DFT results

Mn2AlB2 MAB phase (Cmmm, orthorhombic), [100] axis strained uniaxially by -1% by PBEsol+DMFT => largest lasting moment of a d shell in the paramagnet 0.493 μB, largest instantaneous moment of a d shell 1.870 μB, mass enhancement of the quasiparticles 1.643
Zr2CrAu (Fm-3m, cubic), constrained to the Zr2MoAu lattice by PET-OMat-S (machine-learned potential) => lowest optical phonon at the zone centre (negative if imaginary) 98.19 cm⁻¹
InAlS2 (C2/c, monoclinic) by DFT (PBEsol) => formation energy -0.80 eV/atom
LaZnAl (Imma, orthorhombic) by HSE06 hybrid DFT (remark: doubtful: it includes the strain energy of another functional's geometry) => formation energy -0.47 eV/atom
Hf2ZrS6 (Cm, monoclinic) by DFT (PBEsol) => bulk modulus 50 GPa
In3GaAl2As6 (P-4m2) by r2SCAN meta-GGA => lowest optical phonon at the zone centre (negative if imaginary) 45.70 cm⁻¹, mean lattice thermal conductivity at 300 K 19.64 W/(m K), lattice thermal conductivity across the c axis at 300 K 22.46 W/(m K), lattice thermal conductivity along the c axis at 300 K 14.00 W/(m K), mean lattice thermal conductivity at 300 K with a single isotope of each element 19.70 W/(m K)
BiGeSbSe4 (R3m, rhombohedral) by r2SCAN+rVV10 => density 6.418 g/cm³, mean distance to the nearest neighbour 2.795 Å, lattice constant a 4.029 Å, lattice constant c 39.72 Å, mean distance from the Bi site to its 6 nearest neighbours 2.940 Å
Z phase (TaCrN), +1.5% (001) biaxial strain by HSE06 hybrid DFT => volume 11.1 Å³/atom
Al2Ga3P4Sb (R3m, rhombohedral) by SevenNet-l3i5 (machine-learned potential) (remark: without LO-TO splitting) => highest zone-center phonon frequency 395 cm-1
AuAg2Zn (I-4m2, tetragonal) by optB86b-vdW => volume 16.5 Å³/atom
Hf3Zr2S6Se4 (P3m1, trigonal) by PET-OMat-S+D3(BJ) (machine-learned potential) => bulk modulus 41 GPa
Na3Ag3Sb2 (R-3m, rhombohedral) by r2SCAN meta-GGA => volume 25.9 Å³/atom
Hf3ZrCN3 (Pm-3m, cubic) by r2SCAN meta-GGA => Poisson's ratio (Hill average) 0.225, longitudinal speed of sound in a polycrystal 6.634 km/s, transverse speed of sound in a polycrystal 3.952 km/s, elastic Debye temperature 571.2 K
TiAuAl (P-6m2, hexagonal) by MACE-MPA-0 (machine-learned potential) => formation energy -0.46 eV/atom
NaHf2N3 (P-3m1, trigonal) by r2SCAN+D3(BJ)-ATM => mean electronic relative permittivity 6.777, long-wavelength refractive index (mean over directions) 2.603, birefringence (extraordinary less ordinary index) -0.687
InAlO3 (P63/mmc, hexagonal) by DFT (PBEsol) => elastic constant C33 318.1 GPa, elastic constant C44 115.0 GPa, Poisson's ratio (Hill average) 0.299, longitudinal speed of sound in a polycrystal 7.434 km/s, transverse speed of sound in a polycrystal 3.978 km/s, elastic Debye temperature 596.0 K
LaPtP (P63/mmc, hexagonal) by DFT (PBEsol) => volume 20.6 Å³/atom
SrGeF6 (Fm-3m, cubic), +2.4% (111) biaxial strain by SevenNet-0 (machine-learned potential) => volume 19.2 Å³/atom
CoAu5 (Cmmm, orthorhombic) by LDA+SOC (remark: not the ground state) => density of states within about 0.2 eV of the Fermi level 1.184 states/eV per atom, largest spin moment on one atom 1.660 μB, largest orbital moment on one atom, in size 0.128 μB
Sr5Mg (P4/mmm, tetragonal) by r2SCAN meta-GGA => formation energy -0.01 eV/atom
Ag2InAlTe2Se2 (P1, triclinic) by optPBE-vdW => hole mass (harmonic mean over directions) 0.165 m_e
Mg3Hf2Ru (P4/mmm, tetragonal) by r2SCAN meta-GGA => density 7.245 g/cm³, mean distance to the nearest neighbour 2.936 Å, lattice constant a 3.192 Å, lattice constant c 11.94 Å, mean distance from the Hf site to its 13 nearest neighbours 3.067 Å
K2Na2OSe (P4mm, tetragonal), -0.8% (100) biaxial strain by r2SCAN meta-GGA (remark: without LO-TO splitting) => highest zone-center phonon frequency 267 cm-1
Sc2S (P63mc, hexagonal) by r2SCAN meta-GGA => formation energy -1.41 eV/atom